First-principles data

At the DFT-HSE06 level, the magnesium-titanium pair (MgIn–TiIn) in c-diindium trioxide (charge +1, spin 1/2, on the In site with 6 O at a mean 2.18 Å and the In site with 6 O at a mean 2.19 Å, about C1 symmetry, nucleus: In with 5 O at 2.10 to 2.20 Å, 2.63 Å from the atom with the most spin) (remark: a lower, rearranged state exists; the isotropic part lacks core polarization) shows a smallest-magnitude principal value of the ¹¹⁵In hyperfine tensor of -123 MHz, an A(¹¹⁵In) principal value (second largest in magnitude) of -126 MHz and a ¹¹⁵In HFC tensor principal value of greatest magnitude of -127 MHz.